First-principles data

wurtzite-derived Mg<sub>2</sub>N<sub>3</sub>P, -2.4% isotropic strain within the (100) plane / DFT (r2SCAN) / CBM effective mass: 0.42 m_0
tetragonal Ti<sub>5</sub>Ta<sub>4</sub>Co intermetallic (P4/mmm) / PET-OMat-S (machine-learned potential) / lowest Γ-point phonon frequency excluding acoustic modes (imaginary reported as negative): 38.98 1/cm
Li4Bi2Al2Se3S5 (P1), on the lattice of Li4Tl2Al2Se3S5 / DFT-PBEsol / directionally averaged hole effective mass (harmonic mean): 0.919 m_0
monoclinic Fe<sub>9</sub>CoPt<sub>2</sub> intermetallic (C2/m), +3% isotropic strain within the (001) plane / DFT-PBEsol / cell parameter a: 8.430 angstrom / cell parameter along the b axis: 5.937 angstrom / unit cell dimension c: 6.340 angstrom / density: 10.56 g/cm³ / average nearest-neighbor distance ⟨d<sub>NN</sub>⟩: 2.449 angstrom / shortest Fe–neighbor distance in the first coordination shell: 2.396 angstrom
BaNbP2 (R-3m) / OFR2 / DOS near E<sub>F</sub> (about ±0.2 eV): 0.620 states/eV per atom / ⟨v<sub>F</sub>⟩: 3.642 10⁵ m/s
hexagonal YPt<sub>2</sub>Si (yttrium platinum silicide) (P6<sub>3</sub>/mmc) / rMS-RPBEl / E<sub>f</sub>: -1.10 eV/atom
monoclinic ordered AgAl<sub>0.25</sub>Ga<sub>0.75</sub>S<sub>2</sub> (C2) / hybrid DFT (HSE06) / calculated E<sub>g</sub> (direct): 2.476 eV / directionally averaged hole effective mass (harmonic mean): 0.644 m_0
monoclinic HfZr<sub>2</sub>SnTe<sub>8</sub> (hafnium zirconium tin telluride) (P2/m) / r2SCAN+D3(BJ) / mean distance d<sub>avg</sub> of the 6 nearest atoms from the Sn site: 2.951 angstrom